Simulation summary

crystal & case & functional & remark & E$_{th}$ (thermochemical, 0 K) [eV] \\
\hline
gas-phase ion-pair formation e⁻ + SnCl3(OtBu) → SnCl3⁻ + OtBu⁺ (rearranged) + e⁻ & - & PBE0-D3(BJ)//ωB97X-D3(BJ) & not checked against measurements & 4.91 \\
RuF⁺ + OH⁻ channel in the electron-impact ion-pair dissociation of gas-phase RuF(OH) & - & r2SCAN-D4//ωB97X-D3(BJ) & not checked against measurements & 10.82 \\
gas-phase dissociative ionization e⁻ + BH2(OMe) → BH2⁺ + OCH3 + 2 e⁻ & - & r2SCAN-D4//ωB97X-D3(BJ) & not checked against measurements & 14.22 \\
dissociation of an isolated MoF$_{2}$(NH$_{2}$) molecule into MoF(NH$_{2}$) and F⁻ upon capture of a free electron & - & PBE0-D3(BJ)//ωB97X-D3(BJ) & not checked against measurements & 2.17 \\
gas-phase ion-pair formation e⁻ + AlH(vinyl) → Al(vinyl)⁺ + H⁻ + e⁻ & - & r2SCAN-D4//ωB97X-D3(BJ) & not checked against measurements & 9.11 \\
the gas-phase dissociative ionization e⁻ + InH2(SiMe3) → InH2 + SiMe3⁺ + 2 e⁻ & - & CCSD(T)//ωB97X-D3(BJ) & not checked against measurements & 8.95 \\
electron-impact ion-pair formation from gas-phase SnHCl$_{2}$ giving SnCl$_{2}$⁺ and H⁻ & - & r2SCAN-D4//ωB97X-D3(BJ) & not checked against measurements & 10.27 \\
ion-pair dissociation of gaseous TiCl into Ti⁺ and Cl⁻ by electron impact & - & CCSD(T)//ωB97X-D3(BJ) & not checked against measurements & 7.79 \\
the gas-phase dissociative ionization e⁻ + SiCl3(NEtMe) → SiCl3 + NEtMe⁺ (rearranged) + 2 e⁻ & - & ωB97M-V//ωB97X-D3(BJ) & not checked against measurements & 9.39 \\
the gas-phase ion-pair formation e⁻ + IrCp(CO)(PH3) → Ir(CO)(PH3)⁺ + Cp⁻ + e⁻ & - & ωB97M-V//ωB97X-D3(BJ) & not checked against measurements & 9.73 \\
Cl⁺ fragment ion production via e⁻ + SbFCl$_{2}$ → SbFCl + Cl⁺ + 2e⁻ in the gas phase & - & CCSD(T)//ωB97X-D3(BJ) & not checked against measurements & 16.38 \\
dipolar dissociation (DD) channel e + SnOI$_{2}$ → I⁻ + [SnOI]⁺ + e (gas phase, rearranged cation) & - & CCSD(T)//ωB97X-D3(BJ) & not checked against measurements & 6.45 \\
gas-phase electron-impact dissociative ionization e + IrF(CO)$_{2}$ → IrF(CO)⁺ + CO + 2e & - & CCSD(T)//ωB97X-D3(BJ) & not checked against measurements; includes a large, rough spin-orbit shift & 12.30 \\
the gas-phase dissociative electron attachment e⁻ + CClBr2I → CBr2I + Cl⁻ & - & r2SCAN-D4//ωB97X-D3(BJ) & not checked against measurements & -0.88 \\
the gas-phase dissociative ionization e⁻ + TaCl4(dmp) → TaCl3(dmp)⁺ + Cl + 2 e⁻ & dmp: 3-dimethylaminopropyl & B2GP-PLYP-D3(BJ)//ωB97X-D3(BJ) & not checked against measurements & 9.85 \\
gas-phase dissociative electron attachment e⁻ + nPr → C2H4 + CH3⁻ & parent molecule: propyl radical & B2GP-PLYP-D3(BJ)//ωB97X-D3(BJ) & not checked against measurements & 1.02 \\
the gas-phase dissociative electron attachment e⁻ + B(OEt)3 → B(OEt)2 + OEt⁻ & - & ωB97M-V//ωB97X-D3(BJ) & not checked against measurements & 4.26 \\
gas-phase reaction e + Hf(O)H$_{2}$ → Hf(O)H⁺ + H + 2e with rearrangement of the fragment ion & - & B2GP-PLYP-D3(BJ)//ωB97X-D3(BJ) & not checked against measurements & 10.39 \\
O⁺ fragment ion production via e⁻ + SeO$_{2}$F$_{2}$ → SeOF$_{2}$ + O⁺ + 2e⁻ in the gas phase & - & ωB97M-V//ωB97X-D3(BJ) & not checked against measurements & 15.81 \\
dissociative electron capture by Al(OH) to form Al + OH⁻ in the gas phase & - & PBE0-D3(BJ)//ωB97X-D3(BJ) & not checked against measurements & 3.82 \\
dissociation of an isolated WO$_{2}$F$_{2}$ molecule into WOF$_{2}$ and O⁻ upon capture of a free electron & - & r2SCAN-D4//ωB97X-D3(BJ) & not checked against measurements & 5.95 \\
gas-phase dissociative electron attachment e⁻ + pyrrolidine → NC4H8⁻ + H & - & B2GP-PLYP-D3(BJ)//ωB97X-D3(BJ) & not checked against measurements & 3.23 \\
gas-phase dissociative ionization e⁻ + BMe2(NEt2) → BMe2⁺ + NEt2 + 2 e⁻ & - & PBE0-D3(BJ)//ωB97X-D3(BJ) & not checked against measurements & 11.13 \\
gas-phase dissociative electron attachment e⁻ + SiMe(OMe)3 → Si(OMe)3 + CH3⁻ & - & PBE0-D3(BJ)//ωB97X-D3(BJ) & not checked against measurements & 4.07 \\
gas-phase ion-pair formation e⁻ + In(allyl)Me2 → InMe2⁺ + allyl⁻ + e⁻ & - & PBE0-D3(BJ)//ωB97X-D3(BJ) & not checked against measurements & 7.36 \\
the gas-phase dissociative ionization e⁻ + CHBrI → CHI⁺ + Br + 2 e⁻ & - & ωB97M-V//ωB97X-D3(BJ) & not checked against measurements & 11.63 \\
gas-phase ion-pair formation e⁻ + Ir(allyl) → Ir⁻ + allyl⁺ + e⁻ & - & r2SCAN-D4//ωB97X-D3(BJ) & not checked against measurements; includes a large, rough spin-orbit shift & 9.79 \\
gas-phase electron-impact dissociative ionization e + W(CO)$_{4}$(PF$_{3}$) → W(CO)$_{3}$(PF$_{3}$)⁺ + CO + 2e & - & B2GP-PLYP-D3(BJ)//ωB97X-D3(BJ) & not checked against measurements & 10.36 \\
electron-impact ion-pair formation from gas-phase C$_{2}$H$_{3}$F giving C$_{2}$H$_{3}$⁺ and F⁻ & parent molecule: fluoroethylene & r2SCAN-D4//ωB97X-D3(BJ) & not checked against measurements & 10.65 \\
Cl⁺ fragment ion production via e⁻ + VOCl → VO + Cl⁺ + 2e⁻ in the gas phase & - & B2GP-PLYP-D3(BJ)//ωB97X-D3(BJ) & not checked against measurements & 17.32 \\
gas-phase dissociative electron attachment e⁻ + AsHMe → AsH⁻ + CH3 & - & B2GP-PLYP-D3(BJ)//ωB97X-D3(BJ) & not checked against measurements & 1.46 \\
the gas-phase dissociative ionization e⁻ + NbO2F → NbOF⁺ + O + 2 e⁻ & - & B2GP-PLYP-D3(BJ)//ωB97X-D3(BJ) & not checked against measurements & 14.87 \\